Computed values

With OFR2, we obtain for tetragonal CaHfSb in P4/nmm a density of states within about 0.2 eV of the Fermi level of 0.337 states/eV per atom. Calculations on orthorhombic VWAgPt in Pmmm with HSE12s (remark: without LO-TO splitting) yield a top optical phonon of 233 cm⁻¹. With SevenNet-l3i5 (machine-learned potential), we obtain for rhombohedral Pd3Co2CuIn6 in R-3 a lowest optical phonon at the zone centre (negative if imaginary) of 17.41 cm⁻¹. Calculations on monoclinic YAuSO in Cm with PBEsol yield a density of 6.920 g/cm³.